Simulation summary

SevenNet-0 (machine-learned potential) predicts that I on the Se site (I_{Se}) in Cd4SSeTe2 (Amm2, #38) (1/4 substitution) has a substitution energy of 0.0 eV. DFT-PBEsol gives Cd on the In site (Cd_{In}) in MgLaAgIn (F-43m, #216) (1/8 substitution) a substitution energy of 0.2 eV. DFT-HSE06 predicts that BiGaO3 (P21/c, #14) has a calculated widest gap near the Fermi level of 4.170 eV and a calculated gap between filled and empty levels of 4.170 eV. PET-OMat-S (machine-learned potential) gives CaYZn4 (Immm, #71) a formation energy of -0.3 eV/atom. DFT-HSE06 gives Sn4Si2Ge5N (Amm2, #38) (distant pair) (remark: doubtful: it includes the strain energy of another functional's geometry) an interaction energy of the pair (negative for attraction) of -0.276 eV. DFT-PBEsol gives a (100) slab of zirconium monosulfide (P4/nmm, #129) (12.5 Å thick) a surface energy of 1.3 J/m2. TM predicts that Sn on the vanadium site (Sn_{V}) in Ta5VCN5 (P3m1, #156) (1/4 substitution) has a density of states within about 0.4 eV of the Fermi level of 0.343 states/eV per atom. optPBE-vdW gives a neutral vacant Se site (Va_{Se}) (next to 4 In and 2 Sn) in InSn3Se4 (P4/mmm, #123) (supercell of 32 atoms) a density of states within about 0.4 eV of the Fermi level of 0.232 states/eV per atom. DFT-PBEsol gives a (001) slab of NbRh8 (I4/mmm, #139) (7.6 Å thick) a work function of 4.9 eV. DFT-PBEsol predicts that a (010) slab of CuIn2Se3Cl (Cm, #8) (8.2 Å thick) has an ionization energy of 5.0 eV. DFT-r2SCAN predicts that La2RhPdGe4 (Amm2, #38) has a volume of 21 Å³/atom. DFT-r2SCAN gives Ta substituting for Pd in B2 PdAl (Pm-3m) (1 in 16) a density of states within about 0.4 eV of the Fermi level of 0.340 states/eV per atom. DFT-PBEsol predicts that a (101) thin film of CrAl4 (thickness ≈ 12 Å, indexed as {215} in the underlying tetragonal cell) (remark: doubtful) has a net magnetic moment of 0.2 μB/atom. HISS predicts that YbPd2Si (Pnma, #62) has a calculated band gap of 0.0 eV. BEEF-vdW predicts that a (100) slab of Mn4RhCo3 (I4/mmm, #139) (8.1 Å thick) (remark: doubtful: it includes the strain energy of another functional's geometry) has a surface energy of 2.3 J/m2. DD-RSH-CAM predicts that La on the Lu site (La_{Lu}) (7-fold site) in Lu3TaO7 (C2221, #20) (1/12 substitution) has a calculated widest gap near the Fermi level of 6.456 eV and a calculated gap between filled and empty levels of 6.456 eV.